First-principles data

We ran DFT (PBEsol) on wurtzite-type AlN with gadolinium substituted on 8.33% of the cation sites ((0001) film, 0% biaxial strain, Al₄₄Gd₄N₄₈ SQS cell, homogeneous polarization switching via the h-BN-like structure) (remark: not checked against measurements) and found that its energy barrier to polarisation reversal, ΔE_b is 383.6 meV per formula unit and its energy of the switched state relative to the initial state, with the dopant sites unchanged is 0.6 meV per formula unit.